With r2SCAN, we obtain for Pd solute at the fcc Rh Σ5 (001) twist grain boundary (A = 0.72 nm² per solute) (remark: only its sign was checked against measurements) a Rice-Wang change in work of separation per solute atom, solute at its most stable site on either fracture surface (negative if embrittling) of -0.26 eV and a work of separation with solute minus that without, per area (solute at the most stable site of either fracture surface) of -0.06 J/m^2. Calculations on an ordered monolayer of the phosphonic acid C12H11O3P (R-PO(OH)2 → RPO3H* + ½ H2, R = biphenyl-4-yl) on clean Al(111) single-crystal surface with rev-vdW-DF2 (remark: not checked against measurements; a thicker slab binds a little more weakly; a small difference, which magnifies errors; at one density or more, a proton has passed between the heads, so the equation gives their average form) yield an incremental reaction energy per added molecule (3.63 → 4.15 nm⁻², negative if exothermic) of -2.6 eV and an incremental reaction energy per added molecule (4.15 → 4.84 nm⁻², negative if exothermic) of -2.3 eV. With HSE06, we obtain for interstitial O in a stack of amorphous HfO2 and amorphous SiO2 between TiN(001) electrodes with 1.7 more O per nm² (4.2 Å from the electrode's outer plane at interface 1 (with the amorphous HfO2), in the amorphous HfO2, 8.6×10¹³ per cm²) (remark: one site in one model; the defect moves or rebonds away from this site; includes a wider rearrangement of the stack; another form of the defect shifts it differently; only its sign was checked against measurements) a shift of the metal/oxide barrier for electrons (positive toward higher effective work function) of 0.10 eV. With ωB97M-V/SMD//B3LYP-D4, we obtain for the aqueous-phase reaction of NH2O⁻ with SiH(SiH3)F-SiH3 (Si cluster model) that breaks the Si-Si bond (3 additional explicit waters, etchant concentration 1 mol/L, associative mechanism, alternative to the lowest-energy path located) (remark: this method missed its lab check; rough, as a constrained structure stands in for a saddle) an overall free-energy barrier ΔG‡ (25 °C, largest climb from the reactants or any earlier minimum) of 61.0 kJ/mol. Calculations on an O vacancy near the interface of an amorphous Al2O3 layer on a WSe2 monolayer (site in the amorphous Al2O3 film, 4.9 Å off interface 2, CN = 3 (Al)) with TASK (remark: one site in one model; not converged with the cell's size; a lower structure may be missing; the same calculation in HSE06 missed its lab check) yield an energy separation from the monolayer WSe2 VBM up to the (+2/0) transition level of 1.15 eV. Calculations on the reaction La* + 3 Cl* + CH3OH(g) → La vacancy + LaCl2(OCH3)(g) + HCl(g) at a top La atom (originally bonded to 8 Cl) on LaCl3(10-10) surface (cell area 1.96 nm²) with ωB97M-V//r2SCAN+rVV10 (remark: r2SCAN+rVV10 missed its lab check on which materials etch) yield an overall reaction energy, normalized per atom removed of 5.85 eV. With PBEsol (partly with r2SCAN force constants) + T-matrix, we obtain for Fe substituting for C in 3C-SiC (No. 216) (net charge +3 e, 3 unpaired e⁻, Fe relaxed off-site as in an interstitial-vacancy complex) (remark: not checked against measurements; the defect's scattering is probably a little low; a charged defect's resonance can depend on the cell's size; leaves out scattering by the defect's spin or reorientation; from a small supercell, whose images affect the defect strongly) a frequency of the lowest phonon-scattering resonance, sharp or broad, determined from scattering phase shifts of 4.1 THz. With r2SCAN, we obtain for La on Zr's site next to N on O's site in HfZrO4 (Pc) (polar orthorhombic phase, Hf and Zr in alternate (001) planes, charge +2, on the O site with 2 Hf at 2.04 to 2.13 Å and 1 Zr at 2.17 Å, atom: O with 1 N at 1.48 Å, 2 Hf at 2.11 to 2.78 Å and 1 Zr at 2.35 Å, 1.5 Å from the defect) a ground-state q_Bader(O) of -0.89 e and a change in O Bader charge relative to the perfect crystal of 0.43 e. Calculations on the reaction Si-H + NH3 → Si-NH2 + H2 of one molecule with one Si-H bond in hydrogenated silicon-rich silicon nitride (SRN, a-SiN:H, H atomic fraction 13%) represented by Si52N56H16 (representative 1.49 Å bond, attacked Si with 1 H, 2 N and 1 Si neighbours, leaving H with 1 Si neighbours) with r2SCAN+rVV10 (remark: the glass is a bond-switching model; a higher saddle may lie on the way) yield a transition-state ΔZPE with respect to the free molecule and the bare glass of 0.04 eV. Calculations on Sc substituting for Hf neighboring W substituting for Hf in monoclinic HfO2 (lowest formation energy configuration for each q) with DD-r2SCAN (remark: not checked against measurements) yield a trace of the relaxation volume tensor for q = -1, E_F at the VBM of -1.1 Å³ and a defect relaxation volume in charge state -1 at E_F = E_CBM of -2.3 Å³. With RPBE on r2SCAN+rVV10 geometries, we obtain for a ferroelectric o-phase (Pca21) Hf0.5Zr0.5O2 (001) layer between two grounded N-terminated TiN (111) contacts (8 cation planes thick, ordered alloy, rock-salt TiN strained to fit the film, abrupt single-domain model, polarization counted from cubic fluorite, with 1 O removed for each outermost cation at its top interface, polarized toward the top interface) (remark: not checked against measurements; an electrode reconstructed) an out-of-plane E-field in the film (negative if depolarizing) of -4.2 MV/cm. With DD-PBE0 on HSE06 geometries, we obtain for Ge on Al's site next to Zn on Al's site in wurtzite AlN (P63mc) (charge +1, spin 1/2, about C1 symmetry, nucleus: Ge with 4 N at 1.83 to 1.88 Å, part of the defect, 3.76 Å from the atom with the most spin) a C_Q(⁷³Ge) of 13.4 MHz and a Voronoi spin population of the atom of -0.001 electrons. Calculations on an O atom (neighbours Ga at 1.88 Å (which has 4 O), Zn at 2.06 Å (4 O), In at 2.15 Å (6 O), In at 2.44 Å (6 O)) in amorphous In-Ga-Zn oxide (In:Ga:Zn = 1:1:2) (defect-free, quenched sample 5, 1 eV broadening, energy scale calibrated to ZnO's measured peak) with r2SCAN with a full core hole (remark: not checked against measurements; a learned potential made the glass) yield an oxygen K-edge photoabsorption cross section at peak 1 of 2 of 1.27 Mb and an O K-edge XAS peak cross-section (peak 2 of 2) of 0.90 Mb. Calculations on F-43m SiGe containing 7.3×10²⁰ cm⁻³ of Mn_Ge defects (3.12% of Ge sites) (ordered alloy phase, periodic dopants in the neutral charge state, undoped r2SCAN lattice vectors, spin-orbit effects omitted) with LAK on r2SCAN geometries (remark: not checked against measurements; its carriers are neither clearly free nor bound; the valence band edge is ill-defined) yield a calculated first moment of the majority-spin Mn d-derived in-gap band, measured from the VBM of 0.17 eV, a calculated lower edge of the majority-spin in-gap Mn d band relative to the VBM of -0.10 eV, a calculated top of the spin-majority Mn d states within the gap relative to the valence band maximum of 0.46 eV, an occupancy of the majority-spin in-gap Mn d level of 58 % and a localisation on the Mn atom of the majority-spin in-gap Mn d band of 29 %. Calculations on cubic Ga1 P1 (No. 216) (shear plane (111), shear direction [-1-12], remaining stresses zero) with r2SCAN yield an energy increase ΔE relative to the unsheared crystal at 35% shear strain of 390.7 meV/atom. Calculations on Fe at an interstitial site in α-Al2O3 (No. 167) (net charge: +1, number of unpaired electrons: 3) with r2SCAN yield a Fe self-force constant along the softest principal axis of 15.2 eV/Å², an on-site IFC of Fe (intermediate axis) of 15.6 eV/Å² and an on-site force constant of Fe along the stiffest direction of 26.0 eV/Å².